{"formula": "FePtNi", "sg": "P3m1", "case": "Ga substituting for Pt, 25% Ga", "xc": "LDA (VWN)", "DOS near EF (about ±0.4 eV) [states/eV per atom]": 1.027, "spin polarization around the Fermi energy [%]": -35.83, "net spin magnetization integrated over the cell [μ_B]": 13.42, "maximum local spin moment [μ_B]": 2.615}
{"formula": "cuprostibite (dicopper antimonide)", "case": "ε_biaxial = -1.5%, strain plane (001)", "xc": "DFT (PBE)", "DOS near EF (about ±0.4 eV) [states/eV per atom]": 0.302}
{"formula": "SnPt2Se6", "sg": "P-3m1", "case": "Br_Se defect (site 2 of 3), substituted fraction x = 1/24", "xc": "PBE+D3(BJ)", "DOS near EF (about ±0.4 eV) [states/eV per atom]": 0.252}
{"formula": "Na8Mg3InPb4", "sg": "P-6m2", "xc": "DFT (PBE)", "DOS near EF (about ±0.4 eV) [states/eV per atom]": 0.252}
{"formula": "RuCoSi2Sb2", "sg": "R3m", "case": "neutral Ru_Sb defect (next to 1 Co, 3 Ru and 6 Si), 24-site supercell", "xc": "DFT (PBEsol)", "DOS near EF (about ±0.4 eV) [states/eV per atom]": 0.469}
{"formula": "MoW2Fe3Ge2", "sg": "Pmmm", "xc": "DFT (PBE)", "DOS near EF (about ±0.4 eV) [states/eV per atom]": 0.835, "spin polarization around the Fermi energy [%]": -20.48, "maximum local spin moment [μ_B]": 2.266}
{"formula": "HfZr4TiN6", "sg": "Cm", "xc": "DFT (PBE)", "DOS near EF (about ±0.4 eV) [states/eV per atom]": 0.300}
{"formula": "Mg14AgSb", "sg": "P-6m2", "case": "neutral V_Mg defect (next to 10 Mg and 2 Sb), 32-site supercell", "xc": "MS2", "DOS near EF (about ±0.4 eV) [states/eV per atom]": 0.399}
{"formula": "ordered PtNiGe0.5Si1.5", "sg": "Pm", "case": "neutral V_Si defect (next to 2 Ni, 4 Pt and 2 Si), 32-site supercell", "xc": "r2SCAN meta-GGA", "DOS near EF (about ±0.4 eV) [states/eV per atom]": 0.255}
{"formula": "ScZr", "sg": "P3m1", "case": "neutral V_Sc defect (site 2 of 5), 40-site supercell", "xc": "DFT (PBE)", "DOS near EF (about ±0.4 eV) [states/eV per atom]": 1.450}
{"formula": "TaSnS4", "sg": "P-3m1", "xc": "r²SCAN+D3(BJ)", "DOS near EF (about ±0.4 eV) [states/eV per atom]": 0.279}
{"formula": "Ag4B3C", "sg": "P-6m2", "xc": "DFT (PBEsol)", "DOS near EF (about ±0.4 eV) [states/eV per atom]": 0.243}